First-principles data

| compound | space group | theory | formation energy [eV/atom] |
|---|---|---|---|
| Sc2NiRh | Fm-3m | r2SCAN | -0.75 |
| Y-Cu-Al compound YCuAl₂ | Cmcm | r2SCAN | -0.49 |
| scandium nickel silicide ScNiSi₂ | Pnma | r2SCAN | -0.68 |
| yttrium chromium boride YCrB₄ | Cmmm | PBE | -0.67 |